Simulation summary

At the r²SCAN level, Zr at the Σ19 (331)[1-10] symmetric tilt grain boundary in fcc Cu (one solute atom per 1.11 nm²) (remark: not checked against measurements) shows a surface segregation energy from a substitutional site in bulk Cu, solute left at its as-cleaved site (negative if bound) of -0.20 eV.